Computed values

Crystal, System, Method, Molar entropy at 298 K and 1 bar referenced to the isolated reactants [J/(mol K)], Hirshfeld group charge Q of the atoms originating from the first reactant [e]
the reactant complex of the gas-phase addition MoO2Br2 + NH3 → MoO(NH2)(OH)Br2, singlet, ωB97X-D3(BJ), -144.2, -0.27
product complex of the gas-phase reaction Si(CH3)2(N(CH3)2)2 + HOSiH2OSiH2OH → Si(CH3)2(N(CH3)2)(OSiH2OSiH2OH) + HN(CH3)2, singlet; path: proton relay through the neighboring OH; second reactant: a molecular model of a pair of neighbouring silanols; surface modeled: silica, ωB97X-D3(BJ), -196.6, 0.26